At the DFT (PBEsol) level, zinc-blende boron nitride shows a median photon energy of the optical transitions of 12.18 eV.
At the DFT (PBEsol) level, Au$_{2}$HgS$_{3}$SeSi [Cm, no. 8] shows a median photon energy of the optical transitions of 3.820 eV.
According to DFT (PBEsol), Hf$_{2}$O$_{8}$SiZr [P-42m, no. 111] has a median photon energy of the optical transitions of 8.952 eV.
According to HSE06+BSE, silica [P6$_{3}$22, no. 182] (uniaxially strained by -2.4% along [11-20]) has a median photon energy of the optical transitions of 11.34 eV.
According to HSE06+BSE, Mg2ZrTiO6 [R3] (+2% biaxial strain in the (11-20) plane) has a median photon energy of the optical transitions of 7.723 eV.
According to DFT (PBEsol), F$_{6}$ITl [R-3m, no. 166] (constrained to the CsIF$_{6}$ lattice) has a median photon energy of the optical transitions of 7.607 eV.
According to DFT (PBEsol), NbO$_{6}$Pb$_{2}$Y [C2/m, no. 12] (constrained to the Pb$_{2}$LaNbO$_{6}$ lattice) has a median photon energy of the optical transitions of 5.482 eV.
At the TASK level, MgO$_{4}$Sr [C2, no. 5] (+1.5% biaxial (100) strain at constant perpendicular cell length) shows a median photon energy of the optical transitions of 11.67 eV.
At the r2SCAN meta-GGA level, AgClH$_{2}$O [Pmma, no. 51] shows a median photon energy of the optical transitions of 9.255 eV.
According to r2SCAN meta-GGA, silver tetracyanoborate [P-43m, no. 215] ((001) biaxial strain, ε = -0.8%) has a median photon energy of the optical transitions of 8.192 eV, a ΔE vs. the undeformed cell of 0.028 meV atom⁻¹ and a mean in-plane stress (negative in compression) of -0.049 GPa.
According to TASK, Cs2KSbF6 [Fm-3m] has a median photon energy of the optical transitions of 14.51 eV.
At the DFT (PBEsol) level, chalcopyrite copper aluminum disulfide shows a median photon energy of the optical transitions of 5.922 eV.
At the rev-vdW-DF2 level, Cl$_{2}$OSe [P2$_{1}$/m, no. 11] (under 2 GPa) shows a median photon energy of the optical transitions of 4.451 eV.
According to DFT (PBEsol), ordered Cd$_{0.75}$Hg$_{0.25}$S [R3m, no. 160] ((11-20) biaxial strain, ε = +2%) has a median photon energy of the optical transitions of 4.232 eV, a ΔE vs. the undeformed cell of 5.162 meV atom⁻¹ and a mean in-plane stress (negative in compression) of 1.787 GPa.
According to r2SCAN+D3(BJ), ClGaSe [Pmmn, no. 59] has a median photon energy of the optical transitions of 5.480 eV.
According to DFT (PBEsol), ClHNa$_{2}$ [P4/mmm, no. 123] has a median photon energy of the optical transitions of 6.914 eV.
According to SCAN, BaTiAs2O8 [C2/m] has a median photon energy of the optical transitions of 8.644 eV.
At the r2SCAN+D4 level, SeO2 [Pmc21] (+1.5% biaxial strain in the (100) plane, other dimensions held) shows a median photon energy of the optical transitions of 7.487 eV.
According to DFT (PBEsol), Cs2H2SSe [P-1] has a median photon energy of the optical transitions of 7.392 eV.
At the rMS-RPBEl level, AuCl3 [P21/c] (+2.25% biaxial strain in the (001) plane) shows a median photon energy of the optical transitions of 4.813 eV.
According to TASK, magnesium telluride [P4$_{2}$/mnm, no. 136] (uniaxially strained by -1% along [100]) has a median photon energy of the optical transitions of 7.209 eV.
According to DFT (PBEsol), hexagonal diamond Si [P63/mmc] has a median photon energy of the optical transitions of 3.712 eV and a total energy with respect to the P43212 structure of -114.9 meV atom⁻¹.
According to mTASK, C$_{2}$HfSi [R3m, no. 160] has a median photon energy of the optical transitions of 5.970 eV.
According to r2SCAN meta-GGA, wurtzite-derived beta-copper gallium oxide (uniaxially strained by -0.8% along [001]) has a median photon energy of the optical transitions of 4.554 eV, a ΔE vs. the undeformed cell of 0.246 meV atom⁻¹ and an applied uniaxial stress (σ > 0 for tension) of -0.980 GPa.
At the rev-vdW-DF2 level, epsilon-molybdenum(VI) oxide (shear strain of +1.5% between the [100] and [010] directions) shows a median photon energy of the optical transitions of 5.179 eV, a ΔE vs. the undeformed cell of 0.585 meV atom⁻¹ and a shearing stress of 0.978 GPa.
At the rev-vdW-DF2 level, HfI$_{2}$O [R3m, no. 160] (under 0.5 GPa) shows a median photon energy of the optical transitions of 4.540 eV.
According to rev-vdW-DF2, PtZr2S3Se3 [R3] (on the lattice of HfZr2S3Se3) has a median photon energy of the optical transitions of 2.514 eV.
According to HSE06+BSE, ZnIn2SnO6 [R3] has a median photon energy of the optical transitions of 7.787 eV.
At the DFT (PBEsol) level, CaN$_{2}$Sn [P4/nmm, no. 129] (constrained to the CaZrN$_{2}$ lattice) shows a median photon energy of the optical transitions of 5.140 eV.
At the DFT (PBEsol) level, delafossite silver aluminate [R-3m, no. 166] (uniaxially strained by +1.5% along [11-20]) shows a median photon energy of the optical transitions of 4.844 eV, a ΔE vs. the undeformed cell of 1.890 meV atom⁻¹ and an applied uniaxial stress (σ > 0 for tension) of 3.878 GPa.
At the r2SCAN meta-GGA level, strontium orthostannate [Fddd, no. 70] shows a median photon energy of the optical transitions of 9.081 eV.
According to mTASK, Cd$_{2}$SSe$_{2}$Sn [P-3m1, no. 164] has a median photon energy of the optical transitions of 4.136 eV.